First-principles data

rev-vdW-DF2 gives CH3C(CH)CH adsorbed on Al/Sc-terminated Al3Sc(111) a shortest bond from adsorbate C to surface Al of 2.03 Å, a shortest bond from adsorbate C to surface Sc of 2.35 Å, a C-H bond length within the adsorbate of 1.10 Å and a longest C-C bond length within the adsorbate of 1.51 Å.